amorphous HfO₂ surface bearing 6.7 OH groups per nm², reaction O-H* + SiCl4 → O-SiCl3* + HCl, 10 Pa gas pressure, 1.19 nm² cell by transition-state theory on optB88-vdW//r2SCAN+rVV10 (remark: not checked against measurements; one patch of a glass that a learned potential made) -> E_a,des of the gaseous product at 250 °C (Arrhenius) 0.25 eV, 250 °C desorption rate constant of the gaseous product, as log10(k/s⁻¹) 12.5
OH-terminated α-cristobalite SiO₂(101) (single silanols, 4.9 OH/nm²), reaction O-H* + RuCp2 → O-Ru(C5H5)* + CpH (RuCp2 = bis(cyclopentadienyl)ruthenium), 10 Pa gas pressure, 1.63 nm² cell by transition-state theory on HSE06-D3(BJ)//r2SCAN+rVV10 (remark: not checked against measurements) -> E_a,des of the gaseous product at 250 °C (Arrhenius) 1.51 eV, 250 °C desorption rate constant of the gaseous product, as log10(k/s⁻¹) 4.1